Simulation summary

transition-state theory on rev-vdW-DF2//r²SCAN+rVV10 run on methyl-functionalized amorphous SiO₂ representing SiOCH (Si-CH₃ density 2.8 nm⁻², OH density 1.4 nm⁻²) after the surface reaction O-H* + MoF₆ → O-MoF₅* + HF, reaction MoF5* + H2 → MoHF4* + HF, at a gas pressure of 10 Pa, in a 1.45 nm² simulation cell (remark: not checked against measurements; one patch of a glass that a learned potential made; the slab may have a lower form) finished: log10 of the net rate per site in s⁻¹, ignoring competing reactions (150 °C) = -16.3, log10 of the net rate per site in s⁻¹, ignoring competing reactions (250 °C) = -12.8, log10 of the net rate per site in s⁻¹, ignoring competing reactions (350 °C) = -10.4, log10 of the net rate per site in s⁻¹, ignoring competing reactions (450 °C) = -8.7
transition-state theory on HSE06-D3(BJ)//r²SCAN+rVV10 run on amorphous Al₂O₃ film surface with an areal OH density of 7.2/nm², reaction [C2H3O2]* + Mo(CO)6 → [C2H3O2]Mo(CO)5* + CO at a full inhibitor layer of acetic acid (bound by AcOH + OH* → C2H3O2* + H2O; 5.4 per nm²), less one molecule per cell,, at a gas pressure of 10 Pa, in a 1.11 nm² simulation cell (remark: not checked against measurements; one patch of a glass that a learned potential made; the reference layer relaxed to a lower form; the slab has a lower form; with estimated vibrations) finished: log10 of the net rate per site in s⁻¹, ignoring competing reactions (150 °C) = -7.9, log10 of the net rate per site in s⁻¹, ignoring competing reactions (250 °C) = -6.5, log10 of the net rate per site in s⁻¹, ignoring competing reactions (350 °C) = -5.5
transition-state theory on optB88-vdW//r²SCAN+rVV10 run on amorphous Si₃N₄, surface groups: 4.3 NH₂/nm² + 4.3 NH/nm², reaction [CHO2]* + MoO2Cl2 → Cl* + [CHO2]MoO2Cl at a full inhibitor layer of HCOOH (bound by HCOOH + NH2* → CHO2* + NH3; 4.3 per nm²), less one molecule per cell,, at a gas pressure of 10 Pa, in a 1.16 nm² simulation cell (remark: not checked against measurements; an unconfirmed saddle; its edge-sharing tetrahedra may be unusually reactive; one patch of a glass that a learned potential made; the separated products may be too high; the slab has a lower form; with estimated vibrations) finished: log10 of the net rate per site in s⁻¹, ignoring competing reactions (250 °C) = -5.3, log10 of the net rate per site in s⁻¹, ignoring competing reactions (400 °C) = -4.1, log10 of the net rate per site in s⁻¹, ignoring competing reactions (550 °C) = -3.2
transition-state theory on r²SCAN+rVV10 run on Ru(0001) (clean surface), reaction TaCl5 → TaCl4* + Cl*, at a gas pressure of 10 Pa, in a 1.01 nm² simulation cell (remark: this method missed its lab check on sticking probabilities) finished: log10 of the net rate per site in s⁻¹, ignoring competing reactions (150 °C) = 4.1, log10 of the net rate per site in s⁻¹, ignoring competing reactions (250 °C) = 4.1, log10 of the net rate per site in s⁻¹, ignoring competing reactions (350 °C) = 4.0, log10 of the net rate per site in s⁻¹, ignoring competing reactions (450 °C) = 4.0